First-principles data

formula	space group	case	method	remark	formation energy per atom [eV/atom]	experiment
tetragonal CoPb2	I4/mcm	-	SevenNet-0 (machine-learned potential)	-	0.21	-
tetragonal Hf2Sn	I4/mcm	-	GGA-PBEsol	-	-0.36	-
triclinic In2SeSH2	P1	1 + 1 superlattice	rev-vdW-DF2	-	-0.34	-
rhombohedral AgInSeS	R-3m	2 + 2 superlattice	r²SCAN	-	-0.50	-
orthorhombic Sc3SiS2	Immm	-	HSE06	-	-1.68	-
L12 Ni3Mn	Pm-3m	-	GGA-PBEsol	-	-0.09	-
tetragonal MoNi3	P4/mmm	-	RPA@r2SCAN	doubtful: it includes the strain energy of another functional's geometry	0.05	-
orthorhombic TiCoSi	Pnma	-	PET-OMat-S (machine-learned potential)	-	-0.82	-
monoclinic Pd2TeSeS2	P2_1	4 + 4 superlattice	GGA-PBEsol	-	-0.29	-
triclinic Ag2SnAsSe2S2	P1	1 + 1 superlattice	PET-OMAD-S (machine-learned potential)	-	-0.18	-
tetragonal CrRu3Zn2	P4/mmm	-	SCAN+rVV10	doubtful: it includes the strain energy of another functional's geometry	0.09	-
orthorhombic PNCl2	Cmc2_1	-	PET-MAD-S 1.6+D3(BJ) (machine-learned potential)	-	-0.77	P4N4Cl8 (phase not stated): formation enthalpy = -259.2 kcal/mol (relative to white phosphorus)
Nb2Ti2MoWCo2	P4mm	1 + 1 superlattice	PET-OMat-S (machine-learned potential)	-	-0.12	-
trigonal NaAgCdSeS	P3m1	3 + 3 superlattice	GGA-PBEsol	-	-0.58	-
L12 TiZn3	Pm-3m	-	r2SCAN+rVV10	doubtful: it includes the strain energy of another functional's geometry	-0.22	-
HfCoB3	Cmcm	-	GGA-PBEsol	-	-0.74	-